Relaxed structures from a DFT study of an α-In2Se3-type monolayer of Ga2Se3; at +2% biaxial strain

They can include metastable forms, forms that only their symmetry keeps from distorting, and reference structures, such as a clean host or a free molecule. Many lattices were held, and may come from another functional.

A free-standing sheet (2 Ga and 3 Se atoms), relaxed in r2SCAN+rVV10:
5
Lattice="3.3356 -1.9258 0 3.3356 1.9258 0 0 0 21" pbc="T T F"
Se 2.65 -1.205 7.305
Ga 1.498 0.736 8.421
Se 2.49 0.36 10.5
Ga 5.004 -0.895 12.579
Se 3.925 1.004 13.695

A free-standing sheet (2 Ga and 3 Se atoms), relaxed in r2SCAN+rVV10 while held at one point of the path of reversal:
5
Lattice="3.3356 -1.9258 0 3.3356 1.9258 0 0 0 21" pbc="T T F"
Se 2.656 -1.208 7.307
Ga 1.503 0.728 8.424
Se 2.513 0.406 10.506
Ga 4.984 -0.915 12.586
Se 3.909 0.989 13.702

A free-standing sheet (2 Ga and 3 Se atoms), relaxed in r2SCAN:
5
Lattice="3.3507 -1.9345 0 3.3507 1.9345 0 0 0 21" pbc="T T F"
Se 2.684 -1.182 7.298
Ga 1.527 0.769 8.407
Se 2.484 0.371 10.5
Ga 5.012 -0.933 12.593
Se 3.929 0.974 13.702

A free-standing sheet (2 Ga and 3 Se atoms), relaxed in PBEsol:
5
Lattice="3.331 -1.9232 0 3.331 1.9232 0 0 0 21" pbc="T T F"
Se 2.623 -1.222 7.317
Ga 1.47 0.716 8.444
Se 2.526 0.336 10.5
Ga 5.001 -0.862 12.556
Se 3.924 1.032 13.683

A free-standing sheet (2 Ga and 3 Se atoms), relaxed in LDA:
5
Lattice="3.2998 -1.9052 0 3.2998 1.9052 0 0 0 21" pbc="T T F"
Se 2.587 -1.224 7.346
Ga 1.447 0.695 8.464
Se 2.511 0.328 10.5
Ga 4.961 -0.838 12.536
Se 3.893 1.039 13.654

A free-standing sheet (2 Ga and 3 Se atoms), relaxed in LDA while held at one point of the path of reversal:
5
Lattice="3.2998 -1.9052 0 3.2998 1.9052 0 0 0 21" pbc="T T F"
Se 2.585 -1.244 7.351
Ga 1.444 0.666 8.471
Se 2.545 0.388 10.506
Ga 4.944 -0.846 12.541
Se 3.882 1.036 13.657
